First-principles data

Formula	Space group	Case	Functional	Remark	Result
trigonal SSe<sub>2</sub>Zn<sub>3</sub>	P3m1	neutral zinc vacancy (next to 1 S and 3 Se), cell size N<sub>atoms</sub> = 24	DFT (PBEsol)	-	average outward movement of the atoms coordinating the defect site -0.122 angstrom; max. displacement of host atoms 0.138 angstrom
MgPbO3	R3c	(11-20) surface, 10.8 Å film	hybrid DFT (HSE06)	-	theoretical band gap 2.04 eV
monoclinic AlIn<sub>4</sub>P<sub>3</sub>Sb<sub>2</sub>	Cm	tellurium replacing antimony (next to 3 Al and 1 In), site fraction 1/6	DFT (PBEsol)	-	lattice parameter along the a axis 7.477 angstrom; lattice parameter b 4.297 angstrom; c lattice constant 17.70 angstrom; average distance from the dopant site to its 4 nearest neighbors 2.799 angstrom; lattice volume change on a per-atom basis 1.177 %
trigonal Al<sub>2</sub>CuPt<sub>2</sub>	P3m1	ruthenium replacing platinum (next to 5 Al, 3 Cu and 3 Pt), site fraction 1/12	DFT (PBEsol)	-	lattice parameter along the a axis 4.167 angstrom; c lattice constant 5.141 angstrom; average distance from the dopant site to its 11 nearest neighbors 2.614 angstrom; lattice volume change on a per-atom basis -0.299 %
monoclinic AsGaInSb	Pm	-	DFT (PBE)	-	atomic volume 29.9 Å^3/atom
tetragonal ClFe<sub>2</sub>P	P4mm	two-dimensional crystal, 1-layer	rev-vdW-DF2	doubtful	WF 3.78 eV
orthorhombic C<sub>5</sub>HfNb<sub>2</sub>Ta<sub>2</sub>	Imm2	-	DFT (PBE)	-	heat of formation -0.72 eV/atom
ScV4N5	P4/mmm	-	DFT (PBE)	doubtful	heat of formation -0.55 eV/atom
MnCoPdNi	Pmm2	(110) surface, 6.5 Å film	DFT (PBE)	-	average distance from each atom to its closest neighbor 2.478 angstrom; film thickness measured between the outermost atomic centers 4.575 angstrom; closest atom–atom distance 2.393 angstrom
α-AlHO<sub>2</sub>	-	(010) facet, 4.3 Å thick film	PBE0@PBE	-	theoretical band gap 6.49 eV
V2CoNiSi2	P-4m2	-	DFT (r2SCAN)	doubtful	average DOS within approximately ±0.4 eV of the Fermi level 0.529 states/eV per atom; near-E<sub>F</sub> spin polarization 76.35 %
cubic N<sub>4</sub>Si<sub>2</sub>Zr	Fd-3m	-	PET-OMAD-S (machine-learned potential)	-	heat of formation -1.07 eV/atom
monoclinic NbW	Pm	-	DFT (PBEsol)	-	average DOS within approximately ±0.4 eV of the Fermi level 0.671 states/eV per atom
TiCoNi2Al2	Amm2	(010) surface, 6.2 Å film	EAM (force field)	-	surface formation energy 1.36 J m-2
tetragonal tantalum arsenide	I4<sub>1</sub>md	(100) facet, 6.9 Å thick film	DFT (PBE)	-	surface formation energy 2.16 J m-2
monoclinic Hf<sub>2</sub>MoO<sub>10</sub>W	Cm	neutral oxygen vacancy (site 7 of 8), cell size N<sub>atoms</sub> = 28	DFT (r2SCAN)	-	average DOS within approximately ±0.4 eV of the Fermi level 0.100 states/eV per atom